Ni1 Sb2 Zn1 (P-3m1, trigonal) by DFT-r2SCAN → calculated band gap 0.00 eV